crystal, space group, system, functional, remark, result
polar orthorhombic HfO2, "Pca2_1, no. 29", "In(Hf) center, charge 0, spin 1/2, about C1 symmetry, nucleus: Hf with 7 O at 2.05 to 2.20 Å, 2.14 Å from the atom with the most spin", r²SCAN on HSE06 geometries, "a lower, rearranged state exists; the electron may be partly the host's own", net spin on the atom (in its Voronoi cell) -0.006 electrons
4H-SiC, -, "Ga(Si)–F(C), 4H polytype, charge +1, spin 1/2, on the hexagonal site of Si and the quasi-cubic site of C, about C1 symmetry, nucleus: Si with 3 C at 1.85 to 1.86 Å, with the most spin", DFT-HSE06, this charge is never the stable one, net spin on the atom (in its Voronoi cell) 0.400 electrons; net s spin on the atom (in its PAW sphere) 0.030 electrons; net p spin on the atom (in its PAW sphere) 0.167 electrons; net d spin on the atom (in its PAW sphere) 0.002 electrons
BN (boron nitride), F-43m, "Zn substituting for B, charge 0, spin 1/2, about C3v symmetry, nucleus: B with 4 N at 1.50 to 1.58 Å, 3.19 Å from the atom with the most spin, mean of 6 alike", DFT-HSE06, -, net spin on the atom (in its Voronoi cell) -0.001 electrons; net p spin on the atom (in its PAW sphere) -0.001 electrons
zinc-blende InP, "F-43m, no. 216", "H(i)–V(In), charge -1, spin 1/2, about Cs symmetry, nucleus: P with 3 In at 2.51 to 2.53 Å, 4.04 Å from the atom with the most spin, mean of 2 alike", PBEsol on HSE06 geometries, -, net spin on the atom (in its Voronoi cell) 0.037 electrons
wurtzite GaN, "P6_3mc, no. 186", "N(i)–Si(Ga), charge +1, spin 1/2, about Cs symmetry, nucleus: Ga with 4 N at 1.96 Å, 2.9 Å from the atom with the most spin", r²SCAN on HSE06 geometries, -, net spin on the atom (in its Voronoi cell) 0.001 electrons
ordered Hf0.5Zr0.5O2, "Pc, no. 7", "H(i)–Al(Hf), polar orthorhombic phase, Hf and Zr in alternate (001) planes, charge -1, spin 1/2, about C1 symmetry, nucleus: Zr with 7 O at 2.04 to 2.31 Å, 3.55 Å from the atom with the most spin", PBEsol on HSE06 geometries, this charge is never the stable one, net spin on the atom (in its Voronoi cell) 0.009 electrons
Si2N2O, Cmc21, "B on Si's site next to N on O's site, charge -1, spin 1/2, about C1 symmetry, nucleus: Si with 1 O at 1.63 Å and 3 N at 1.70 to 1.75 Å, 3.93 Å from the atom with the most spin", r²SCAN on HSE06 geometries, -, net spin on the atom (in its Voronoi cell) 0.005 electrons
diamond cubic Si, -, "Ti(i) center, charge 0, spin 1, about C3v symmetry, nucleus: Si with 4 Si at 2.33 to 2.36 Å, 4.8 Å from the atom with the most spin, mean of 3 alike", PBEsol on HSE06 geometries, the ground state is unsure, net spin on the atom (in its Voronoi cell) 0.013 electrons
argutite (GeO2), -, "Rh(Ge) center, charge +1, spin 1, about D2h symmetry, nucleus: Rh with 6 O at 1.91 to 1.92 Å, part of the defect and with the most spin", PBEsol on HSE06 geometries, -, net spin on the atom (in its Voronoi cell) 0.913 electrons
beta-Ga2O3, "C2/m, no. 12", "Ti(Ga)–Li(Ga), charge +1, spin 1, on the Ga site with 4 O at a mean 1.84 Å and the Ga site with 6 O at a mean 2.00 Å, about C1 symmetry, nucleus: Ga with 4 O at 1.82 to 1.89 Å, 1.89 Å from the atom with the most spin", DFT-HSE06, -, net spin on the atom (in its Voronoi cell) -0.006 electrons; net s spin on the atom (in its PAW sphere) -0.005 electrons; net p spin on the atom (in its PAW sphere) -0.010 electrons; net d spin on the atom (in its PAW sphere) 0.005 electrons
cubic Y2O3, "Ia-3, no. 206", "Hf(Y) center, charge 0, spin 1/2, on the Y site with 6 O at a mean 2.28 Å, about C1 symmetry, nucleus: Y with 6 O at 2.24 to 2.38 Å, 3.81 Å from the atom with the most spin", r²SCAN on HSE06 geometries, -, net spin on the atom (in its Voronoi cell) 0.127 electrons
rutile SnO2, P42/mnm, "Y on Sn's site, charge +1, spin 1, about C2v symmetry, nucleus: Sn with 6 O at 2.00 to 2.16 Å, 2.16 Å from the atom with the most spin, mean of 2 alike", r²SCAN on HSE06 geometries, -, net spin on the atom (in its Voronoi cell) -0.007 electrons
alpha-quartz SiO2, "P3_221, no. 154", "O(i)–Zr(Si), charge +1, spin 1/2, about C1 symmetry, nucleus: Si with 4 O at 1.60 to 1.64 Å, 3.52 Å from the atom with the most spin", DD-PBE0 on HSE06 geometries, -, net spin on the atom (in its Voronoi cell) 0.000 electrons
rutile TiO2, "P4_2/mnm, no. 136", "Cr(Ti) center, charge +1, spin 1/2, about C1 symmetry, nucleus: Ti with 6 O at 1.90 to 2.01 Å, 2.94 Å from the atom with the most spin", DD-PBE0 on HSE06 geometries, -, net spin on the atom (in its Voronoi cell) 0.006 electrons
monoclinic ZrO2, "P2_1/c, no. 14", "Si(Zr)–Hf(Zr), charge -1, spin 1/2, about C1 symmetry, nucleus: Si with 3 O at 1.66 to 1.69 Å, part of the defect and with the most spin", DFT-HSE06, -, net spin on the atom (in its Voronoi cell) 0.615 electrons; net s spin on the atom (in its PAW sphere) 0.175 electrons; net p spin on the atom (in its PAW sphere) 0.175 electrons; net d spin on the atom (in its PAW sphere) 0.007 electrons
zinc-blende GaP, -, "V(P)–Te(P), charge +1, spin 1/2, about C1 symmetry, nucleus: Te with 4 Ga at 2.62 to 2.89 Å, part of the defect, 4.24 Å from the atom with the most spin", PBEsol on HSE06 geometries, this charge is never the stable one, net spin on the atom (in its Voronoi cell) 0.014 electrons
zircon-type HfSiO4, -, "La(Hf) center, charge 0, spin 1/2, about C1 symmetry, nucleus: Si with 4 O at 1.59 to 1.65 Å, 1.65 Å from the atom with the most spin", DD-PBE0 on HSE06 geometries, the defect's images may have set the spin's place, net spin on the atom (in its Voronoi cell) -0.008 electrons
ZrSiO4, I41/amd, "P on Si's site next to a vacancy of Zr, charge 0, spin 1/2, about C1 symmetry, nucleus: Si with 4 O at 1.63 Å, 3.46 Å from the atom with the most spin", DD-PBE0 on HSE06 geometries, this charge is never the stable one, net spin on the atom (in its Voronoi cell) 0.000 electrons
C, Fd-3m, "Al on C's site next to B on C's site, charge -1, spin 1/2, about C3v symmetry, nucleus: C with 4 C at 1.52 to 1.55 Å, 2.28 Å from the atom with the most spin, mean of 3 alike", r²SCAN on HSE06 geometries, -, net spin on the atom (in its Voronoi cell) 0.040 electrons
wurtzite ZnO, "P6_3mc, no. 186", "Rh(Zn) center, charge 0, spin 3/2, about C3v symmetry, nucleus: Rh with 4 O at 2.11 to 2.14 Å, part of the defect and with the most spin", DFT-HSE06, -, net spin on the atom (in its Voronoi cell) 2.350 electrons; net s spin on the atom (in its PAW sphere) 0.003 electrons; net p spin on the atom (in its PAW sphere) 0.035 electrons; net d spin on the atom (in its PAW sphere) 2.152 electrons; net f spin on the atom (in its PAW sphere) 0.001 electrons
bixbyite In2O3, "Ia-3, no. 206", "F(O)–C(O), charge 0, spin 1/2, about C1 symmetry, nucleus: In with 4 O at 2.11 to 2.23 Å and 1 C at 2.17 Å, 2.17 Å from the atom with the most spin", DD-PBE0 on HSE06 geometries, this charge is never the stable one, net spin on the atom (in its Voronoi cell) 0.018 electrons